Simulation summary

When In2Sn2O7 (space group Pnma) is calculated with r²SCAN, the density ρ is 7.14 g/cm3 and the cohesive energy of the solid is 4.62 eV atom⁻¹.
We ran r²SCAN on Hf4Mo4C7N (space group No. 186) and found that its density ρ is 11.14 g/cm3, its energy relative to the most stable decomposition products is 71 meV/atom, its cohesive energy of the solid is 7.31 eV atom⁻¹ and its DOS(EF) is 0.23 per eV per atom.
We ran DD-r2SCANH with spin-orbit coupling on OsSiTe (space group No. 31) and found that its calculated band-gap energy is 0.80 eV.
We ran r²SCAN on Na2NbF6 (space group P-31m) and found that its G is 24 GPa and its Young's modulus is 63 GPa.